crystal, case, functional, remark, result
one Mn atom on a free-standing octahedral (1T) TiS2 monolayer missing one S atom from its upper face, -, rev-vdW-DF2 on r²SCAN+rVV10 geometries, the same calculation in r2SCAN+rVV10 missed its lab check, energy relative to the free atom (at the transition state for passing through) -1.58 eV; energy relative to an adatom on the pristine sheet (at the transition state for passing through) 1.91 eV
a-InGaZnO4 (cooling rate 270 K/ps), "Zn atom (bonded to 5 O; 2.40 Å from the defect) at interstitial H (charge -1; as a hydroxyl; nearest metals Zn at 2.4 Å, Ga at 2.4 Å, Ga at 2.8 Å, Ga at 3.4 Å and Ga at 3.6 Å)", HSE06 on r²SCAN geometries, "such values missed their lab check; a learned potential made the glass; metals trap two of the electrons, and in HSE06 such forms are almost never as stable as charge +1; includes a lasting rearrangement of the glass", quadrupole coupling C_Q of ⁶⁷Zn 7.8 MHz
reaction TaCp(NH)(CO)* → TaCp(CO)* + NH* on N-terminated ε-TaN(10-11), -, harmonic transition-state theory on r²SCAN+rVV10//rev-vdW-DF2, "the same calculation in rev-vdW-DF2 missed its lab check on barriers; the saddle has no imaginary mode on a rigid slab; the barrier may be too low, as DFT didn't follow the whole path", "log10 of the forward rate constant in s⁻¹ (200 °C) 8.3; log10 of the forward rate constant in s⁻¹ (300 °C) 9.1; log10 of the forward rate constant in s⁻¹ (400 °C) 9.7; log10 of the backward rate constant in s⁻¹ (300 °C, per site at unit coverages) 3.5"
"second transition state in the aqueous oxidation of the Ge-Si bond of GeH2-Si on an edge of a ten-atom cage cut from silicon and capped with H, as on a (100) face, with Si elsewhere (a cluster model of SiGe) by HO2⁻", "3 further explicit waters, etchant at 1 mol/L, multistep oxidation; at this point: Ge-O forms, Ge-Si breaks and O-O breaks", B3LYP-D4/C-PCM, -, Ge-Si distance (bond to the leaving group) 2.892 Å; magnitude of the imaginary frequency 394 cm-1; Ge-O distance (forming bond) 2.616 Å; angle between the forming bond and the bond to the leaving group 36 degrees
gas-phase reaction SiMeCl3 + NH3 → SiCl3(NH2) + CH4, -, PBE0-D3(BJ), -, magnitude of the transition state's imaginary frequency 1450 cm-1; N-H distance in the transition state (breaking bond) 1.266 Å; Si-C distance in the transition state (breaking bond) 2.238 Å; C-H distance in the transition state (forming bond) 1.414 Å; Si-N distance in the transition state (forming bond) 1.828 Å
otherwise clean Si(001)-2×1, "band of the bend of SiH bonded to three Si (4 modes per cell) at the reacting site before the step H* + H* → H2(g) (at the two atoms of one dimer (Si-H and Si-H)), 2.4 nm² cell", DFT-PBEsol, -, harmonic wavenumber (intensity-weighted mean) 589 cm-1
"COH(a) → OH(a) + C(a) on TiAl(110) (γ phase, Al-terminated)", -, harmonic transition-state theory on r²SCAN+rVV10//rev-vdW-DF2, the same calculation in rev-vdW-DF2 missed its lab check on barriers; the slab's lower magnetic state isn't used, "log10 of the forward rate constant in s⁻¹ (200 °C) 12.1; log10 of the forward rate constant in s⁻¹ (300 °C) 12.2; log10 of the forward rate constant in s⁻¹ (400 °C) 12.3; log10 of the backward rate constant in s⁻¹ (300 °C, per site at unit coverages) -2.4"
"dissociative electron ionisation of an isolated IrF(CO) molecule into Ir(CO)⁺, atomic fluorine and 2 outgoing electrons", -, PBE0-D3(BJ)//ωB97X-D3(BJ), not checked against measurements, thermochemical threshold energy at 0 K 12.75 eV
isolated slab with 8 metal-atom layers built from bulk P21/c HfO2 in the (011) orientation, "clean surface, 2×1 supercell", r²SCAN+rVV10, the same calculation in HSE06 missed its lab check; the k-mesh can miss a band edge, "ionisation energy (from the bulk band edge, mean of both faces) 6.37 eV"
"methylated amorphous SiO2 (a model of SiOCH), with 2.8 Si-CH3 and 1.4 OH per nm²", "reaction O-H* + IMe → O* and (IMe·H)* (IMe = 1,3-dimethylimidazol-2-ylidene), 1.45 nm² cell", r²SCAN+rVV10, not checked against measurements; one patch of a glass that a learned potential made; the slab may have a lower form, reaction energy (from the separated reactants to the adsorbed products) -1.38 eV
amorphous In-Ga-Zn oxide (In:Ga:Zn = 4:1:1), "O atom (bonded to 4 In; 3.63 Å from the defect) at interstitial H (charge -1; as a hydroxyl; nearest metals In at 2.5 Å, Zn at 2.6 Å, In at 2.7 Å, In at 2.7 Å and In at 3.0 Å)", LAK on r²SCAN geometries, "such values missed their lab check; a learned potential made the glass; it may ionize in a larger cell; metals trap two of the electrons, and in HSE06 such forms are almost never as stable as charge +1; the sign means little, as η is near 1", quadrupole coupling C_Q of ¹⁷O 2.08 MHz
amorphous Si3N4 with 4.3 NH2 and 4.3 NH per 100 Å² versus amorphous SiO2 with 4.1 OH per 100 Å², "initial uptake of tricarbonyl(trimethylenemethane)ruthenium after the inhibitor acetylacetone (enol) (100 Pa; a full layer wherever it stays), p_precursor = 10 Pa", transition-state theory on r²SCAN+rVV10 (no better than guessing on published processes), "this method missed its lab check on sticking probabilities; first steps on ideal surfaces, not a film's selectivity; one patch of a glass that a learned potential made; the limits are for a further step that takes 1 s or no time; the reference surface relaxed to a lower form; the slab has a lower form; this approach missed its lab check on selectivity", lower limit of log10 of the uptake rate on Si3N4 over that on SiO2 (150 °C) -6.2; lower limit of log10 of the uptake rate on Si3N4 over that on SiO2 (250 °C) -6.6; lower limit of log10 of the uptake rate on Si3N4 over that on SiO2 (350 °C) -5.3; upper limit of log10 of the uptake rate on Si3N4 over that on SiO2 (150 °C) -2.2; upper limit of log10 of the uptake rate on Si3N4 over that on SiO2 (250 °C) 0.0; upper limit of log10 of the uptake rate on Si3N4 over that on SiO2 (350 °C) 2.2
dissociation step *CH2OH → *CH2 + *OH on the (321) facet of Mo, -, rev-vdW-DF2, not checked against measurements, reaction energy (each species adsorbed separately) -1.78 eV
isolated neutral Te–Hg atom pair, "lowest electronic state found, classical scattering, repulsive part of the potential, Te projectile on a stationary Hg target, lab-frame energy", scalar-relativistic r²SCAN, not checked against measurements, nuclear stopping cross section (at 164 eV) 455 eV Å²; nuclear stopping cross section (at 491 eV) 912 eV Å²; nuclear stopping cross section (at 1636 eV) 1780 eV Å²; nuclear stopping cross section (at 4908 eV) 2990 eV Å²
"indium gallium oxide (amorphous, 3 In per 1 Ga)", "O atom (bonded to 2 In and 1 Ga at 1.83 to 2.07 Å), undefected host, quenched structure no. 4", HSE06 on r²SCAN geometries, such values missed their lab check; a learned potential made the glass, quadrupole coupling C_Q of ¹⁷O 5.80 MHz
the gas-phase protolysis HfF4 + HI → HfF3I + HF, -, PBE0-D3(BJ)//ωB97X-D3(BJ), the same calculation in ωB97M-V missed its lab check on transition metals' reaction enthalpies, reaction enthalpy at 298 K 32.6 kJ/mol
interstitial O near the interface of amorphous SiO2 on amorphous InGaZnO4 (model 2), "1.1 Å into the amorphous InGaZnO4 from interface 2, bonded to 2 In + 1 Zn at charge +2, bonded to 2 In + 1 Zn at charge -2", DFT-r2SCAN, one site in one model; a metastable level in HSE06; the glass itself may hold the carrier; the defect moves or rebonds away from this site; not converged with the cell's size; the same calculation in HSE06 missed its lab check, transition level above valence band of amorphous InGaZnO4 (0/-1) 1.46 eV
gas-phase dissociative electron attachment e⁻ + ScHEt2 → ScEt2⁻ + H, -, CCSD(T)//ωB97X-D3(BJ), not checked against measurements; spin-contaminated, thermochemical threshold energy at 0 K 2.39 eV
"GaN(0001), with OH on three in four of the top Ga atoms and H2O on the rest", "reaction O-H* + MoO2Cl2 → O-MoO2Cl* + HCl (first ligand exchange), 1.05 nm² supercell", HSE06-D3(BJ)//r²SCAN+rVV10, not checked against measurements; the polar slab has an unscreened field, "reaction energy (from the separated reactants to the separated products, at the best site found) -1.01 eV"
the aqueous cleavage of the Sn-O bond of Sn(OH)2F-OSn(OH)3 (a cluster model of SnO2) by OH⁻, "3 further explicit waters, etchant at 1 mol/L, hydrolysis", ωB97M-V/C-PCM//B3LYP-D4, "this method missed its lab check; the change with temperature is unreliable; the metal has fewer neighbors than in many solids, so may react far more easily than its film; the metal may hold too few waters; ωB97M-V's barriers on metals are below measured ones; forms with a further bridge, which can be much lower, were left out", "log10 of the Eyring rate per bond in s⁻¹ (80 °C, 1 mol/L of etchant) 5.8"
the gas-phase reaction TiCl3(SH) → TiCl3 + SH, -, a collision-limit estimate on PBE0-D3(BJ), not checked against measurements, log10 of an upper bound on the high-pressure rate constant in s⁻¹ (200 °C) -12.1; log10 of an upper bound on the high-pressure rate constant in s⁻¹ (300 °C) -7.0; log10 of an upper bound on the high-pressure rate constant in s⁻¹ (400 °C) -3.5
"HfO2, tetragonal, S.G. P42/nmc, cation sites 6.25% Gd and 6.25% Nb", "fully relaxed Hf28Gd2Nb2O64 supercell, one special quasi-random structure", DFT-HSE06, "not checked against measurements; the tetragonal cell is distorted, and is tetragonal only on average", shortest edge of the pseudocubic cell 5.085 Å; middle edge of the pseudocubic cell 5.100 Å; longest edge of the pseudocubic cell 5.204 Å
OH-terminated α-Al2O3(0001) with a bridging-OH coverage of 15.3 per nm², "reaction O-H* + SiH(NMe2)3 → O-SiH(NMe2)2* + HNMe2 (first ligand exchange), 1.37 nm² supercell", r²SCAN+rVV10, not checked against measurements; a more strongly bound state lies off this path, adsorption energy before reaction (negative if bound) -0.72 eV
"Si0.5Ge0.5(100), with OH on each dimer's Si and H on its Ge, on alternate sides of the row", "etch step (*Ge)(*GeH)(*Si)Si(OH) + HF(g) → (*Ge)(*Si)SiF(OH) + *GeH2 (HF breaking the Si-Ge dimer bond), at the Si that starts bonded to O at 1.66, Si at 2.36, Ge at 2.40 and Ge at 2.46 Å, whose 2.46 Å bond breaks, 1.22 nm² cell", HSE06-D3(BJ)//r²SCAN+rVV10 with a ωB97M-V cluster correction, r2SCAN+rVV10 missed its lab check on barriers; one random arrangement of the alloy, activation barrier (from the adsorbed state) 1.70 eV; transition-state energy (relative to the separated reactants) 1.11 eV; reverse barrier 2.65 eV
isolated neutral Cr–Sn atom pair, "spin treatment: unrestricted, state: lowest found", scalar-relativistic r²SCAN, -, expectation value of S² (0.7 Å apart) 0.00; expectation value of S² (0.8 Å apart) 0.00; expectation value of S² (0.9 Å apart) 0.08; expectation value of S² (1 Å apart) 1.11; expectation value of S² (1.1 Å apart) 0.85; expectation value of S² (1.2 Å apart) 2.68
Br⁻ production by DEA to gas-phase CrBr4 with CrBr3 as the neutral fragment, -, CCSD(T)//ωB97X-D3(BJ), not checked against measurements; some of this molecule's thresholds have a large triples correction, thermochemical threshold energy at 0 K -1.22 eV
bare W(110) surface, "reaction C6H9* + H2 → hexyne + H* at a full inhibitor layer of 3-hexyne (bound by hexyne → C6H9* + ½ H2; 3.4 per nm²), surface cell area 1.48 nm²", rev-vdW-DF2//r²SCAN+rVV10, r2SCAN+rVV10 missed its lab check on layers' densities and losses, reaction energy (from the separated reactants to the adsorbed products) -1.12 eV; reaction energy (from the separated reactants to the separated products) 2.62 eV; desorption energy of the gaseous product 3.74 eV
"indium zinc oxide (amorphous, 1 In per 3 Zn)", hydroxyl's O at an O vacancy holding two H (charge +2), LAK ΔSCF on r²SCAN geometries, a learned potential made the glass, scatter (1σ) of the core-level O 1s binding-energy shift (over 4 sites) 0.13 eV
the reaction NH3* → NH2* + H* on Pt(111), -, r²SCAN+rVV10//rev-vdW-DF2, not checked against measurements, reaction energy (each species adsorbed separately) 0.44 eV
"aqueous conversion of [Cd(NH2OH)(H2O)5]²⁺ (octahedral, singlet, ligand bound by 1 amine N, protonated at O on N) to [Cd(NH2OH)(H2O)6]²⁺ (pentagonal bipyramidal, singlet, ligand bound by 1 amine N, protonated at O on N)", "balanced by liquid water; ligand, in any protonation state: hydroxylamine", PBE0-D3(BJ)/SMD//B3LYP-D4 with no outer waters, not checked against measurements, standard Gibbs energy change at 25 °C 15.2 kJ/mol
amorphous In-Ga oxide (In:Ga = 2:1), "O atom (neighbours In at 2.11 Å (which has 5 O), In at 2.17 Å (4 O), In at 2.18 Å (6 O), In at 2.29 Å (6 O); 3.33 Å from the defect) at an O vacancy (charge +1; the missing O was bonded to 2 In and 1 Ga; nearest metals In at 1.8 Å, In at 2.1 Å, Ga at 2.6 Å, Ga at 3.2 Å and Ga at 3.4 Å)", HSE06 on r²SCAN geometries, not checked against measurements; a learned potential made the glass; this form is never the stable one in HSE06, isotropic ¹⁷O hyperfine coupling -34.9 MHz; principal ¹⁷O hyperfine value (smallest in size) -26.6 MHz; principal ¹⁷O hyperfine value (middle in size) -26.8 MHz; principal ¹⁷O hyperfine value (largest in size) -51.4 MHz
aqueous cleavage of the Sn-O bond of Sn(CH3)(OH)2-OSn(OH)2CH3 (a cluster model of a tin-oxo resist) by HF2⁻, "3 additional explicit water molecules, 1 M etchant, pathway in which the metal first binds the incoming group", ωB97M-V/C-PCM//B3LYP-D4, "this method missed its lab check; the metal has fewer neighbors than in many solids, so may react far more easily than its film; the metal may hold too few waters; ωB97M-V's barriers on metals are below measured ones; forms with a further bridge, which can be much lower, were left out", "Gibbs energy barrier at 25 °C (largest rise from the reactants or any minimum reached first) 36.0 kJ/mol; log10 of the Eyring rate per bond in s⁻¹ (25 °C, 1 mol/L of etchant) 6.5"